PBEsol run on LaHg2 (P6/mmm, #191) finished: density = 11.82 g/cm3, nearest-neighbor distance averaged over all atoms = 3.049 Å, cell parameter a = 4.996 Å, c = 3.511 Å, Hg-site bond length averaged over the 3 nearest neighbours = 2.884 Å; vs expt.: a = 4.958, c = 3.64 Å (AlB2 type)
AM05 run on PdReSe2Te2 (Pm) finished: theoretical band gap Eg = 0.00 eV